Calculated properties

When the reaction Mo((CH3)3CN)2(N(CH3)2)2* → Mo((CH3)3CN)2(N(CH3)2)* + N(CH3)2* on Mo(110) is calculated with optB88-vdW//rev-vdW-DF2 (remark: this method puts whole depositions too far uphill), the reaction energy (each species adsorbed separately) is -0.97 eV.

We ran DFT-HSE06 on H$_{\mathrm{i}}$ in diamond (C) (most stable configuration of each charge state) and found that its lowest principal value of the elastic dipole (positive if it expands the crystal) (charge -1, Fermi level at the valence band top) is 2.5 eV, its middle principal value of the elastic dipole (positive if it expands the crystal) (charge -1, Fermi level at the valence band top) is 2.5 eV and its highest principal value of the elastic dipole (positive if it expands the crystal) (charge -1, Fermi level at the valence band top) is 42.1 eV.

We ran HSE06-D3(BJ)//r²SCAN+rVV10 with a ωB97M-V cluster correction on the etch step (*Si)SiH2(OH) + H2O(g) → *SiH + SiH2(OH)2(g) (H2O breaking the last Si-Si back bond) on Si(111) with a monolayer of H (one on each outermost Si atom) (supercell cross-section 1.15 nm²) (remark: r2SCAN+rVV10 missed its lab check on barriers) and found that its activation barrier (from the adsorbed state) is 1.40 eV, its transition-state energy (relative to the separated reactants) is 1.05 eV and its reverse barrier (from the adsorbed products) is 2.06 eV.

When H$_{\mathrm{O}}$ in ZrSiO$_{4}$ (space group #141) (growth conditions chosen to minimise the dopant's formation energy, chemical potentials of -0.71 eV (H) and -4.64 eV (O) referenced to the elements) is calculated with r²SCAN with HSE06 band edges (remark: not checked against measurements), the formation energy with Fermi level at valence band top (charge +1) is -2.58 eV, the formation energy with Fermi level at valence band top (charge 0) is 2.87 eV, the formation energy with Fermi level at valence band top (charge -1) is 8.14 eV and the formation energy with Fermi level in mid gap is 0.64 eV.

When the reaction MoF$_{6}$(gas) + 7/2 SiH$_{3}$Cl(gas) ⟶ MoSi$_{2}$(solid) + 3/2 SiF$_{4}$(gas) + 7/2 H$_{2}$(gas) + 7/2 HCl(gas) is calculated with CCSD(T) with measured sublimation enthalpies and rev-vdW-DF2's formation energy of the solid, the reaction enthalpy at 298 K is -8.67 eV.

We ran DD-r²SCAN on Au$_{\mathrm{i}}$ in wurtzite GaN (most stable configuration of each charge state) (remark: not checked against measurements) and found that its transition level above valence band (+1/0) is 3.42 eV, its pressure coefficient of the transition level's height above the valence band (+1/0) is 7 meV/GPa and its pressure coefficient of the transition level's depth below the conduction band (+1/0) is 31 meV/GPa.

When the gas-phase dissociative ionization e⁻ + Ru(C4H6)(CO) → Ru(C4H6) + CO⁺ + 2 e⁻ (ligand: butadiene) is calculated with r²SCAN-D4//ωB97X-D3(BJ) (remark: not checked against measurements), the thermochemical threshold energy at 0 K is 16.49 eV.

We ran ωB97M-V//ωB97X-D3(BJ) on gaseous SrCl⁻ (anion of: strontium monochloride) and found that its ground-state spin multiplicity is 1.

We ran RPBE on r²SCAN geometries on Ru_Ta substitutional defect in amorphous Ta$_{50}$C$_{25}$N$_{25}$ (mean of the per-site values) (remark: not checked against measurements; a learned potential made the glass; some hops end in hardly any well; sites were chosen for an easy hop of the host's atom) and found that its barrier to hop into a neighbouring Ta vacancy is 0.80 eV and its activation energy of the vacancy hop relative to Ta's own (barrier difference less binding) is 0.12 eV.

We ran r²SCAN+rVV10 on MoO2Cl2 adsorbed on a full inhibitor layer of acetic acid (bound by AcOH + OH* → C2H3O2* + H2O; 3.4 per nm²) on amorphous SiO$_{2}$ with 4.1 OH/nm² (simulation cell cross-section 1.45 nm²) (remark: not checked against measurements; one patch of a glass that a learned potential made; the slab has a lower form) and found that its molecular adsorption energy (negative if bound) is -0.81 eV.

We ran r²SCAN+rVV10 on a short-circuited SrRuO$_{3}$/BaTiO$_{3}$/SrRuO$_{3}$ (001) capacitor with a tetragonal P4mm film and SrO-terminated electrodes (17-cation-layer film, TiO$_{2}$ termination, SrRuO$_{3}$ (cubic perovskite) strained to the film lattice, abrupt monodomain model) (remark: not checked against measurements) and found that its out-of-plane electric field in the film (negative if it opposes the polarization) is -2.2 MV/cm.

We ran RPBE//r²SCAN+rVV10 on the reaction H2O(g) → O(surface) + H2(g) on initially clean Al(100) after adsorption of 6.3 O atoms per nm² (1.27 nm^2 surface supercell) (remark: r2SCAN+rVV10 missed its lab check; a rebuilt layer, which a real surface needn't reach) and found that its mean reaction energy (from zero up to this coverage) is -1.81 eV.

We ran DD-r²SCAN on B$_{\mathrm{i}}$ in zinc blende Si$_{0.5}$Ge$_{0.5}$ (space group #216) (ordered compound, not a random alloy, M$_{tot}$(q = 0) = 1 μB, M$_{tot}$(q = -1) = 0 μB, q = 0 in a local, not global, energy minimum) (remark: one charge is never the lowest (negative U); such values missed their lab check) and found that its vertical emission energy if radiative (electron capture at charge 0) is 0.29 eV, its vertical photoionization energy (electron release from charge -1) is 0.87 eV, its vertical emission energy if radiative (hole capture at charge -1) is 0.23 eV and its vertical photoionization energy (hole release from charge 0) is 0.81 eV.

We ran DFT-r2SCAN on Be$_{\mathrm{Ta}}$ in Ta (space group #229) (remark: the same calculation in PBEsol missed its lab check) and found that its isotropic principal value of the elastic dipole (positive if it expands the crystal) is -8.5 eV.

When an O atom (bonded to 1 In, 1 Ga and 2 Zn at 1.89 to 2.37 Å) in amorphous InGaZnO$_{4}$ quenched at 270 K/ps (defect-free, melt-quenched sample 5) is calculated with LAK on r²SCAN geometries (remark: such values missed their lab check; a learned potential made the glass; the sign means little, as η is near 1), the quadrupole coupling C_Q of ¹⁷O is -1.52 MHz.

We ran DFT-r2SCAN on zb-Al$_{0.67}$Sc$_{0.33}$N:Gd with Gd on 12.5% of cation sites (fully relaxed, single Al$_{26}$Sc$_{16}$Gd$_{6}$N$_{48}$ SQS) (remark: not checked against measurements) and found that its energy relative to the wurtzite phase is 139.2 meV per formula unit.

We ran RPBE//r²SCAN+rVV10 on initially clean Ag(111) after adsorption of 6.9 I atoms per nm² (0.86 nm^2 surface supercell) (remark: a rebuilt layer, which a real surface needn't reach; r2SCAN+rVV10 missed its lab check on level shifts) and found that its work function is 5.28 eV and its change in work function from the unmodified surface is 1.02 eV.

We ran DFT-r2SCAN on W_Ta substitutional defect in amorphous Ta$_{4}$N$_{5}$ (mean of the per-site values) (remark: not checked against measurements; a learned potential made the glass) and found that its substitution energy (against bulk W and bulk Ta) is 1.76 eV.

When an O atom (bonded to 4 Ga; 3.82 Å from the defect) at an O vacancy (charge 0; the missing O was bonded to 2 Ga; nearest metals Ga at 1.3 Å, Ga at 1.6 Å, Ga at 3.0 Å, Ga at 3.5 Å and Ga at 3.7 Å) in amorphous Ga2O3 is calculated with LAK on r²SCAN geometries (remark: such values missed their lab check; a learned potential made the glass; includes a lasting rearrangement of the glass), the quadrupole coupling C_Q of ¹⁷O is -3.25 MHz.

We ran DFT-r2SCAN on HfO$_{2}$ in the polar orthorhombic Pca2_1 phase ((101) film, +2% biaxial strain, homogeneous switching with exchange of the polar and spacer layers) (remark: the same calculation in r2SCAN+rVV10 missed its lab check; another path to the same state is lower; real films switch at far lower fields) and found that its intrinsic coercive field from the path's steepest slope (forward) is 12.7 MV/cm and its intrinsic coercive field from the path's steepest slope (backward) is 12.8 MV/cm.

We ran r²SCAN+rVV10 with HSE06 band edges on Hf$_{\mathrm{Sn}}$ in α-SnO (growth conditions chosen to minimise the dopant's formation energy, chemical potentials of -5.73 eV (Hf) and 0 eV (Sn) referenced to the elements) (remark: an unsure finite-size correction; the defect may not keep this charge in a larger cell; not checked against measurements) and found that its formation energy with Fermi level at valence band top (charge +2) is 3.42 eV.

We ran DFT-r2SCAN on the V$_{\mathrm{O}}$–B$_{\mathrm{Mg}}$ complex in B1 MgO (most stable configuration of each charge state) (remark: not checked against measurements) and found that its transition level above valence band (+2/+1) is 2.98 eV, its pressure coefficient of the transition level's height above the valence band (+2/+1) is -16 meV/GPa and its pressure coefficient of the transition level's depth below the conduction band (+2/+1) is 77 meV/GPa.

We ran DFT-r2SCAN on N$_{\mathrm{i}}$ in CuAl$_{2}$ (space group #140) (θ phase, 96-atom host supercell) and found that its Bader charge of N is -2.41 e, its shortest N-Al distance is 1.89 Å, its coordination number of N is 4, its relaxation volume is 6.1 Å³, its lowest principal value of the elastic dipole tensor is 0.7 eV and its middle principal value of the elastic dipole tensor is 6.4 eV.

When La$_{\mathrm{In}}$ in InSb-I is calculated with DFT-HSE06 (remark: this method missed its lab check), the only stable charge is 0.00 e.